Compound & Space group & System & Theory & Remark & Result \\
\hline
MgCdZnSe$_{3}$ & P6$_{3}$mc, no. 186 & (10-10) surface plane, 7.2 Å thick film & r²SCAN & - & electron affinity χ 3.76 eV \\
In$_{2}$Al$_{5}$P$_{4}$As$_{3}$ & R3m, no. 160 & neutral arsenic vacancy defect (site 3 of 3), calculated in a cell of 42 atoms & r2SCAN+rVV10 & - & max. atomic spin moment m$_{s}$ 0.118 Bohr magnetons \\
CaLa$_{2}$Pd$_{2}$ & P4/mbm, no. 127 & (101) surface plane, 12.7 Å thick film & WC & - & density of states within about 0.2 eV of the Fermi energy 0.921 states/eV per atom \\
ordered Cd$_{0.2}$Hg$_{0.2}$Zn$_{0.6}$Te & R3m, no. 160 & (11-20) surface plane, 4.4 Å thick film & r²SCAN & - & specific surface energy 0.20 J/m^2 \\
ordered Hf$_{0.5}$Ti$_{0.5}$Al$_{2}$ & F-43m, no. 216 & lead at the aluminum position, 1 in every 32 substituted & SCAN+rVV10 & - & density of states within about 0.4 eV of the Fermi energy 0.427 states/eV per atom \\
Zr4NiGe & I422 & (100) surface, 13.0 Å film & HSEsol & doubtful: it includes the strain energy of another functional's geometry & specific surface energy 2.24 J/m^2 \\
Zr$_{2}$Pt$_{3}$NiSi$_{4}$ & P-4m2, no. 115 & zinc at the nickel position, 1 in every 4 substituted & HSE & - & density of states within about 0.4 eV of the Fermi energy 0.234 states/eV per atom \\
W$_{2}$ReMoSn$_{2}$ & Cmcm, no. 63 & - & MS-PBEl & doubtful: it includes the strain energy of another functional's geometry & formation energy from the elements 0.05 eV/atom \\